First-principles data

Compound & Space group & Theory & Result \\
\hline
DyMnSi & Pnma & r2SCAN & mean Bader atomic volume of dysprosium 17.0 Å^3; mean Bader atomic volume of manganese 15.7 Å^3; mean Bader atomic volume of silicon 24.1 Å^3 \\
SrHgAl & Imm2, no. 44 & r2SCAN & mean Bader atomic volume of strontium 20.0 Å^3; mean Bader atomic volume of mercury 36.5 Å^3; mean Bader atomic volume of aluminum 22.2 Å^3 \\
Sc2VIr5B2 & P4/mbm & r2SCAN & mean Bader atomic volume of scandium 9.4 Å^3; mean Bader atomic volume of vanadium 9.3 Å^3; mean Bader atomic volume of iridium 18.7 Å^3; mean Bader atomic volume of boron 6.5 Å^3 \\
MgPd$_6$In & P$\bar{6}$m2, no. 187 & r2SCAN & mean Bader atomic volume of magnesium 5.5 Å^3; mean Bader atomic volume of palladium 17.6 Å^3; mean Bader atomic volume of indium 14.4 Å^3 \\
LaMgRh$_2$Ga$_2$ & P$\bar{3}$m1, no. 164 & r2SCAN & mean Bader atomic volume of lanthanum 23.5 Å^3; mean Bader atomic volume of magnesium 5.5 Å^3; mean Bader atomic volume of rhodium 24.4 Å^3; mean Bader atomic volume of gallium 18.3 Å^3 \\
PtRhSnO$_6$ & P4$_2$nm, no. 102 & r2SCAN & mean Bader atomic volume of platinum 12.3 Å^3; mean Bader atomic volume of rhodium 11.1 Å^3; mean Bader atomic volume of tin 9.8 Å^3; mean Bader atomic volume of oxygen 11.2 Å^3 \\
ordered SiTe$_{1.5}$S$_{0.5}$ & Cm, no. 8 & r²SCAN+rVV10 & mean Bader atomic volume of silicon 13.2 Å^3; mean Bader atomic volume of tellurium 45.0 Å^3; mean Bader atomic volume of sulfur 36.1 Å^3 \\
Ba2AgAu6Ga & R-3m & r2SCAN & mean Bader atomic volume of barium 29.2 Å^3; mean Bader atomic volume of silver 20.6 Å^3; mean Bader atomic volume of gold 26.9 Å^3; mean Bader atomic volume of gallium 12.9 Å^3 \\
BaSr2Al2Sn2 & Immm & r2SCAN & mean Bader atomic volume of barium 29.9 Å^3; mean Bader atomic volume of strontium 23.2 Å^3; mean Bader atomic volume of aluminum 24.9 Å^3; mean Bader atomic volume of tin 53.2 Å^3 \\
MgTa2Co3Sb3 & Cc & r2SCAN & mean Bader atomic volume of magnesium 5.7 Å^3; mean Bader atomic volume of tantalum 15.4 Å^3; mean Bader atomic volume of cobalt 15.4 Å^3; mean Bader atomic volume of antimony 24.6 Å^3 \\
Rb$_3$CeBr$_6$ & P2$_1$/c, no. 14 & r²SCAN+U & mean Bader atomic volume of rubidium 30.3 Å^3; mean Bader atomic volume of cerium 21.0 Å^3; mean Bader atomic volume of bromine 46.7 Å^3 \\
RbAg$_2$Br$_2$Cl & P2$_1$/m, no. 11 & r²SCAN+rVV10 & mean Bader atomic volume of rubidium 29.1 Å^3; mean Bader atomic volume of silver 20.4 Å^3; mean Bader atomic volume of bromine 35.1 Å^3; mean Bader atomic volume of chlorine 31.8 Å^3 \\